ruthenium in No. 194, iodine atoms randomly occupying ruthenium lattice sites, c = 3.1/100 per lattice site | DFT-PBEsol | density of states at the Fermi level 0.82 states/(eV atom)